Calculated properties

initially bare (110)-oriented rutile GeO2 after a surface uptake of 3.7 × 10¹⁴ HCl/cm², 1.07 nm² cell by r2SCAN+rVV10 (remark: from a provisional projection; sensitive to the slab's thickness) => back-bond strength as mean ICOHP before modification, Ge–O bonds that stay intact at surface Ge bonding to 1 added Cl -6.25 eV, avg. ICOHP (Ge–O back bonds, intact), after modification, surface Ge bound to 1 added Cl -5.42 eV
initially clean, siloxane-terminated α-quartz SiO2(0001) with 7.0 O/nm² replaced by Cl (2 Cl per O), 1.44 nm² cell by r2SCAN+rVV10 (remark: a rebuilt layer, which a real surface needn't reach; from a provisional projection) => ICOHP before modification, averaged over the intact back bonds between O and lifted surface Si bound to 3 added Cl -9.07 eV, mean ICOHP per surviving Si–O back bond on the modified surface (lifted surface Si bonded to 3 of the added Cl atoms) -8.36 eV
hydroxylated α-Al2O3(1-102), with 4.1 terminal OH and 4.1 bridging OH per nm², after adsorbing 3.3 HCl per nm², 1.22 nm² cell by r2SCAN+rVV10 (remark: from a provisional projection; the starting surface has a lower form) => back-bond strength as mean ICOHP before modification, Al–O bonds that stay intact at surface Al bonding to 1 added Cl -5.07 eV, avg. ICOHP (Al–O back bonds, intact), after modification, surface Al bound to 1 added Cl -4.56 eV